O-for-N substitution near the SiO2/Si3N4 interface (a-Si3N4 side, 0.5 Å from interface 2, site with 3 Si nearest neighbors) was studied in HSE (remark: one site in one model; this method missed its lab check), where its vertical CTL (+1 → 0) referenced to the VBM of a-Si3N4 equals 3.71 eV, its lattice relaxation energy following the vertical +1 → 0 transition equals 1.52 eV, its vertical CTL (0 → +1) referenced to the VBM of a-Si3N4 equals 0.92 eV, its lattice relaxation energy following the vertical 0 → +1 transition equals 1.26 eV and its total mass-weighted displacement, +1/0 equals 2.8 amu^½ Å.